formula & symmetry & system & method & calculated band gap [eV] \\
\hline
rhombohedral Se$_{4}$O$_{9}$ & R$\bar{3}$ & -1% biaxial strain in the (0001) plane & HSE06+D3(BJ) & 3.23 \\
monoclinic Pb$_{2}$Mn$_{2}$S$_{3}$Te & Pm & - & HSEsol & 1.81 \\
CdHg2In3Sb3Te3 & Cm & - & HSE06 & 0.38 \\
monoclinic Pd$_{2}$AgAu & P2/m & - & LDA & 0.00 \\
rhombohedral Sn$_{2}$Ge$_{3}$Se$_{2}$Te$_{3}$ & R3m & - & PBEsol & 0.19 \\
monoclinic Sb$_{2}$SO$_{6}$ & C2/c & -0.75% biaxial strain in the (010) plane & BLYP & 3.29 \\
tetragonal Cu$_{2}$GaAlS$_{4}$ & I$\bar{4}$2m & - & N12-SX & 2.27 \\
CsAuSe3 & C2/c & - & r²SCAN & 1.42 \\
triclinic NbSnS$_{2}$Se$_{2}$ & P$\bar{1}$ & - & rev-vdW-DF2 & 0.00 \\
rhombohedral Cu$_{3}$VSe$_{3}$Te & R3m & on the lattice of Cu3NbSe3Te & PBEsol & 0.67 \\
SrLa2S2H4 & I4/mmm & on the lattice of SrAc2S2H4 & SOGGA & 1.00 \\
orthorhombic scandium(III) telluride & Immm & - & revPBE0 & 1.38 \\